Computed values

| Formula | Method | Remark | Energy of the singlet relative to the triplet [kJ/mol] |
|---|---|---|---|
| gaseous PtF4I2 | PBE0-D3(BJ)//ωB97X-D3(BJ) | the singlet is spin-contaminated, so the true gap may be twice this; strong spin-orbit coupling is left out | 5.8 |
| gaseous PtF5I | PBE0-D3(BJ)//ωB97X-D3(BJ) | the singlet is spin-contaminated, so the true gap may be twice this; strong spin-orbit coupling is left out | 1.9 |